{"formula": "the gas-phase dissociative ionization e⁻ + CH3I → CH2I + H⁺ + 2 e⁻", "xc": "PBE0-D3(BJ)//ωB97X-D3(BJ)", "thermochemical threshold at 0 K [eV]": 17.78}
{"formula": "gaseous OF⁻", "case": "singlet, anion of: oxygen monofluoride", "xc": "ωB97X-D3(BJ)", "Hirshfeld charge of the oxygen atom [e]": -0.66, "Hirshfeld charge of the fluorine atom [e]": -0.34}
{"formula": "α-cristobalite SiO2(101) with 4.9 single silanols per nm²", "case": "C atom (in C10H29N4Ta; bonded to 3 H and C; one of 3 alike) of reacted Ta(NtBu)(NMe2)3 (turned into C10H29N4Ta (with H2 from the slab, on O)), coverage 0.61 per nm²", "xc": "r2SCAN ΔSCF on r2SCAN+rVV10 geometries", "remark": "not checked against measurements; other products may be lower", "core-level C 1s binding-energy shift (relative to C bonded to 3 H and C in gaseous Ta(NtBu)(NMe2)3) [eV]": 0.65, "initial-state part of the C 1s shift (relative to C bonded to 3 H and C in gaseous Ta(NtBu)(NMe2)3) [eV]": 1.13, "final-state (screening) part of the C 1s shift (relative to C bonded to 3 H and C in gaseous Ta(NtBu)(NMe2)3) [eV]": -0.48}
{"formula": "an O vacancy near the interface of monoclinic ZrO2(001) on amorphous SiO2", "case": "4.9 Å into the amorphous SiO2 from interface 1, at a site bonded to 2 Si", "xc": "HISS", "remark": "one site in one model; the same calculation in HSE06 missed its lab check", "effective electron correlation energy, U_eff, of the defect in charge state +1 [eV]": -0.79}
{"formula": "clean Mo(110)", "case": "surface Mo atom (bonded to 10 Mo, and to 3 C of the adsorbate; level with the adsorbate-free surface's top heavy atom) beside the adsorbed product of the step aniline → NHPh* + H* (aniline dissociates at a bond to H), surface coverage 0.89 nm⁻²", "xc": "r2SCAN ΔSCF on r2SCAN+rVV10 geometries", "remark": "its lab check passed, but had no case like this; the product may have lower forms", "binding energy of the Mo 3d5/2 photoemission line (zero at the Fermi level, calibrated using one measured line) [eV]": 227.68, "binding energy offset of the molybdenum 3d5/2 photoemission peak from the substrate's own peak [eV]": -0.21, "Mo 3d5/2 XPS shift due to initial-state effects, measured from the substrate's own peak [eV]": -0.13, "final-state contribution to the Mo 3d5/2 core-level shift relative to the substrate peak [eV]": -0.08}
{"formula": "an O vacancy near the interface of amorphous Al2O3 on bixbyite In2O3(001)", "case": "0.1 Å into the amorphous Al2O3 from interface 1", "xc": "HISS", "remark": "one site in one model; a nearby site is lower; a lower state of another sort isn't counted; includes a wider rearrangement of the stack; a lower structure may be missing; the same calculation in HSE06 missed its lab check", "thermodynamic charge transition level ε(+2/0) above the valence-band maximum of bixbyite In2O3 [eV]": 3.20}
{"formula": "low-density a-InGaZnO4 (ρ = 4.75 g/cm³)", "case": "In atom (bonded to 6 O at 2.02 to 2.57 Å), melt-quench model no. 3, without defects", "xc": "r2SCAN with semicore states", "remark": "such values missed their lab check, which had only other elements; a learned potential made the glass", "QCC C_Q for In-115 [MHz]": -241}
{"formula": "La-doped rutile TiO2 with 4 La replacing Ti and 2 O vacancies per 8 formula units", "case": "lowest arrangement found, stress-free, space group Cc, the ideal rutile cell's axes a ≤ b", "xc": "PBEsol on r2SCAN+rVV10 geometries", "remark": "this method missed its lab check; the rutile cell is probably only metastable; the rutile cell is partly reconstructed", "high-frequency dielectric constant along a": 4.90, "ion-clamped dielectric constant along b": 4.90, "high-frequency dielectric constant along c": 5.17}
{"formula": "the reaction CH2OH* → CHOH* + H* on Cu(111)", "xc": "optB88-vdW//rev-vdW-DF2", "remark": "the same calculation in rev-vdW-DF2 missed its lab check", "activation barrier relative to the adsorbed reactant [eV]": 0.91}
{"formula": "adsorbed AlH2(Me-amd) on the mixed Al/Co-terminated CoAl(110) surface", "case": "Me-amd: N,N'-dimethylacetamidinate", "xc": "RPBE//rev-vdW-DF2", "remark": "the same calculation in rev-vdW-DF2 missed its lab check on binding energies", "harmonic ΔG_ads at 200 °C, 10 Pa [eV]": -1.46, "harmonic ΔG_ads at 300 °C, 10 Pa [eV]": -1.19, "harmonic ΔG_ads at 400 °C, 10 Pa [eV]": -0.93}
{"formula": "Sn on Ga's site with added H near the interface of amorphous Al2O3 on amorphous InGa3Zn2O8", "case": "6.3 Å into the amorphous InGa3Zn2O8 from interface 1", "xc": "HSE06", "remark": "one site in one model", "net magnetic moment (spin only) in charge state 0 [μ_B]": 0.00}
{"formula": "unpassivated, adsorbate-free Si(001) surface, 2×1", "case": "reaction SiH3Cl(g) → SiH2Cl* + H* (dissociative adsorption; SiH2Cl goes to the Ge atom and H to the Si atom) at neighbouring atoms of two dimers in one row (bare Si and bare Ge), 2.36 nm² simulation cell", "xc": "transition-state theory on HSE06-D3(BJ)//r2SCAN+rVV10", "remark": "r2SCAN+rVV10 missed its lab check on barriers; a state with two lone dangling bonds may have a lower, spin-polarized form", "log10 k (s⁻¹) for barrier crossing from the adsorbed state, 800 °C": 9.2, "log10 k (s⁻¹) for barrier crossing from the adsorbed state, 1000 °C": 9.6}
{"formula": "the gas-phase reaction Ta(OMe)5 + H2 → TaH(OMe)4 + MeOH", "xc": "ωB97M-V//PBE0-D3(BJ)", "remark": "not checked against measurements", "reaction enthalpy at 298 K [kJ/mol]": 117.1, "ΔGr at 298 K and 1 bar [kJ/mol]": 104, "ΔGr at 500 K and 1 bar [kJ/mol]": 95, "ΔGr at 700 K and 1 bar [kJ/mol]": 87}
{"formula": "model 2 of the a-SiO2/a-InGaZnO4 interface with a nearby oxygen vacancy", "case": "1.8 Å into the amorphous SiO2 from interface 1, total charge 0, reaction: Si-Si + H2O → Si-OH + H-Si", "xc": "r2SCAN", "remark": "one path at one site in one model; the bonds that change differ from those named; may include a change elsewhere in the stack; not checked against measurements", "energy of reaction (final minus initial state) [eV]": -2.27}
{"formula": "beta-Si3N4", "case": "P_Si–C_Si complex, charge +1, Cs symmetry, local vibrational mode: the 4th highest of 5, in a phonon gap", "xc": "r2SCAN", "KE(N)/KE(mode) for N at 1.69 Å from defect P (higher ratio of 2 such atoms)": 0.32, "kinetic energy distribution (KED) fraction for the more weakly contributing of 2 N atoms located 1.69 Å from the defect P": 0.28, "fraction of the mode's kinetic energy localized on the defect's P atom": 0.11}
{"formula": "reaction Co(CO)2* → Co(CO)* + CO* on Co/Si-terminated CoSi(100) precovered with 8.5 SiCl per nm²", "case": "periodic surface cell of 1.17 square nanometres", "xc": "optB88-vdW//rev-vdW-DF2", "remark": "the same calculation in rev-vdW-DF2 missed its lab check on clean surfaces' barriers; the layer rearranges into a higher form than its reference, and a lower one may exist; the search may have missed a lower arrangement of the layer; only an estimate, as no saddle converged", "activation barrier relative to the adsorbed reactant [eV]": 0.11, "reverse reaction barrier with respect to separately adsorbed products [eV]": 1.15}
{"formula": "β-MoSi2", "sg": "P6222, no. 180", "case": "F_i center", "xc": "r2SCAN with HSE06 band edges", "remark": "an unsure finite-size correction; a lower state may be missing; this method missed its lab check", "charge-state transition level (+/-) referenced to the VBM [eV]": 0.21, "charge-state transition level (+/-) under the CBM [eV]": 0.32}
{"formula": "tetragonal (P42/nmc) HfO2 with Y on 3.12% of the cation sites and Nb on 3.12% of the cation sites", "case": "stress-free, one quasi-random Hf30YNbO64 cell", "xc": "r2SCAN+rVV10", "density ρ [g/cm^3]": 10.284, "effective polar phonon frequency [1/cm]": 154}
{"formula": "TS1 of Si-N scission by HF(aq) (silicon nitride modeled as the cluster Si(NH2)(OH)2-NH2)", "case": "3 further explicit waters, etchant at 1 mol/L, associative path; at this point: Si-F forms", "xc": "ωB97M-V/SMD//B3LYP-D4", "WBI of the Si–N bond to the leaving group": 0.52, "IAO net charge q(Si) of the central atom [e]": 1.86, "partial charge on the leaving nitrogen from intrinsic atomic orbital analysis [e]": -0.78, "Si-F WBO (bond being formed)": 0.11}
{"formula": "monoclinic HfO2", "case": "C_O–C_O complex, charge +1, spin 1/2, on the O site with 3 Hf at a mean 2.08 Å and the O site with 3 Hf at a mean 2.08 Å, about C1 symmetry, nucleus: O with 4 Hf at 2.15 to 2.26 Å, 2.98 Å from the atom with the most spin", "xc": "PBEsol on HSE06 geometries", "a_iso(¹⁷O) [MHz]": -3.76, "electron–nuclear dipolar coupling constant T for ¹⁷O (A∥ = A_iso + 2T) [MHz]": -3.24, "electric quadrupole interaction constant eQV_zz/h of O-17 [MHz]": 0.47, "integrated spin magnetization in the atom's Voronoi volume [electrons]": 0.026}
{"formula": "Cl loss from SnCl4⁺ to give SnCl3⁺ in the gas phase", "xc": "ωB97M-V//ωB97X-D3(BJ)", "remark": "not checked against measurements", "dissociation energy at 0 K [eV]": 0.96}
{"formula": "bixbyite In2O3", "sg": "Ia-3", "case": "interstitial F, in its lowest form at each charge", "xc": "HSEsol", "remark": "not checked against measurements", "lowest principal value of the elastic dipole tensor for q = -1, EF = E_VBM (positive = expansive) [eV]": 4.6, "intermediate principal component of the defect elastic dipole in charge state -1, Fermi energy at the valence-band maximum, positive for a defect that expands the host [eV]": 8.5, "highest principal component of the elastic dipole tensor, P_max (charge state -1, Fermi level at the valence band maximum, positive for expansion of the host) [eV]": 8.5}
{"formula": "bare RuAl(110)", "case": "F atom (in F5Mo; bonded to Mo) of reacted MoF6 (split into F5Mo (on Al and Ru) and F (on Al and Ru)), coverage 1.00 per nm²", "xc": "PBEsol ΔSCF on r2SCAN+rVV10 geometries", "remark": "its lab check passed, but had no case like this; other products may be lower", "binding energy of the F 1s photoemission line (zero at the Fermi level, calibrated using one measured line) [eV]": 684.31}
{"formula": "gaseous GeMe2(SiH3)", "case": "name: dimethyl(silyl)germanium", "xc": "ωB97M-V without VV10//ωB97X-D3(BJ)", "remark": "not checked against measurements", "rotationally averaged electronic polarisability in the static limit [Å³]": 14.1}
{"formula": "Si (Fd-3m) with C on 1.85% of the Si sites (9.2×10²⁰ cm⁻³)", "case": "periodic array of neutral dopants, at the undoped r2SCAN lattice, no spin-orbit coupling", "xc": "HSE06 on r2SCAN geometries", "remark": "not checked against measurements", "shift of the valence band maximum on doping, referenced to the host atomic cores [eV]": 0.007, "unfolded spectral weight of the valence band maximum [%]": 97, "fraction of the valence band edge state on carbon [%]": 1.3, "conduction-band shift ΔEc relative to the undoped crystal, aligned at the host cores [eV]": -0.003, "remaining spectral weight at the bottom of the conduction band [%]": 94, "C character at the bottom of the conduction band [%]": 2.3}
{"formula": "hydroxylated MgO(111), with 13.1 bridging OH per nm²", "case": "band of the O-H stretch of weakly hydrogen-bonded OH bonded to three Mg and Mo (2 modes per cell) at the reacting site after the step O-H* + MoO2Cl2 → O-MoO2Cl* + HCl, slab model with a cell area of 0.9 nm²", "xc": "PBEsol", "remark": "such values missed their lab check in r2SCAN+rVV10; the product may have lower forms", "intensity-weighted centroid of the harmonic frequencies [1/cm]": 3617}
{"formula": "YAl3N4", "sg": "Cm, no. 8", "case": "Fe_Al center, atomically ordered alloy, substitution at the 2a Wyckoff site, 4 neighbouring N atoms, average site–N distance 1.96 Å", "xc": "HSE06", "remark": "this method missed its lab check", "lowest stable defect charge state [e]": -1}
{"formula": "Al-substituted m-phase HfO2 (P21/c) with an Al cation fraction of 6.25% and a compensating O-vacancy fraction of 1.56%", "case": "polar-phase (111) in-plane lattice, ε∥ = +2%, this phase in its lowest-energy epitaxial orientation, single quasirandom Hf30Al2O63 supercell", "xc": "PBEsol", "remark": "not checked against measurements", "mean static relative permittivity at constant strain": 19.6, "static εzz at fixed strain, z along the film normal, the long axis at about 55° and the twofold axis at about 55° to z, and z within the obtuse angle": 19.3, "one third of the trace of the optical dielectric tensor": 5.00, "lowest principal clamped static permittivity ε^S": 16.1, "middle eigenvalue of the static dielectric tensor at fixed strain": 20.1, "maximum principal value of the clamped static dielectric tensor (constant strain)": 22.5}
{"formula": "non-crystalline Al2O3 carrying 7.2 OH per nm² of surface", "case": "F atom (bonded to C) of intact adsorbed CH2F2, surface coverage 0.90 nm⁻²", "xc": "r2SCAN ΔSCF on r2SCAN+rVV10 geometries", "remark": "not checked against measurements; one small patch, and a learned potential made the glass; the surface is metastable, as it has a lower form", "F 1s binding energy shift relative to F bonded to C in gas-phase CH2F2 [eV]": -0.09, "initial-state component of the F 1s binding energy shift with respect to F bound to C in gaseous CH2F2 [eV]": 0.92, "F 1s final-state shift (screening part only) vs. C-bonded F in CH2F2(g) [eV]": -1.01}
{"formula": "O3≡Si• dangling bond near the SiO2/Si0.75Ge0.25(110) interface, with the Si0.75Ge0.25 pseudomorphically strained to Si", "case": "4.3 Å into the amorphous SiO2 from interface 2, total charge 0, reaction: Si• + H2O → Si-OH + H", "xc": "HSE06", "remark": "one path at one site in one model; an end point may not be fully relaxed; not checked against measurements", "energy barrier from the initial state to the transition state [eV]": 0.23, "activation energy of the reverse reaction [eV]": 0.83, "energy of reaction (final minus initial state) [eV]": -0.60}
{"formula": "Ga2O3", "sg": "C2/m, no. 12", "case": "[010](100) slip, interplanar spacing at the slip plane 1.82 Å, lattice parameters b < c < a", "xc": "r2SCAN", "remark": "not checked against measurements", "unstable SFE with both in-plane and out-of-plane relaxation [mJ/m²]": 1249, "u_max/u_slip on the γ-line, relaxed both normal to the plane and sideways": 0.5}
{"formula": "gas-phase reaction SnMe2(OMe)2 → SnMe2(OMe) + OMe", "xc": "PBE0-D3(BJ)", "Sn-O bond length to the leaving ligand in the reactant [Å]": 1.974, "total Mayer-Wiberg bond order to the leaving ligand": 0.69, "relaxed force constant of the bond that breaks [N/m]": 305, "Bader charge of the leaving ligand in the reactant [e]": -0.67, "unrelaxed electronic dissociation energy [kJ/mol]": 349}